rVV10 predicts that a Hf-for-Ti substitution (site 2 of 2) in WTi3C4 (R-3m, #166) (1/12 substitution) has a density of states within about 0.4 eV of the Fermi level of 0.285 states/eV per atom.